Computed values

ωB97X-D3(BJ) predicts that gaseous ZrF4(SMe2)⁺ (doublet, in loosely held pieces, cation of: (dimethyl sulfide)tetrafluorozirconium) has a closest Zr-F distance of 1.885 Å and a zirconium–sulfur distance of 4.620 Å.
PBE0-D3(BJ) predicts that gaseous ZrF4(PH3) has a shortest Zr-F bond length (center to ligand) of 1.898 Å, a longest Zr-F bond length, centre to ligand of 1.908 Å, a Zr-P bond length (central atom to ligand) of 2.994 Å, a q_IAO of the central Zr of 1.88 e and a QTAIM atomic charge q(Zr) at the central atom of 2.76 e.